DFT results

Q: What does DFT-r2SCAN give for Sc2CBi [P63/mmc]?
A: The Sc 3d projected DOS at the Fermi level (states/eV per Sc atom) is 0.40, the C 2p projected DOS at the Fermi level (states/eV per C atom) is 0.015, the Bi 6s projected DOS at the Fermi level (states/eV per Bi atom) is 0.011 and the Bi 6p projected DOS at the Fermi level (states/eV per Bi atom) is 0.23.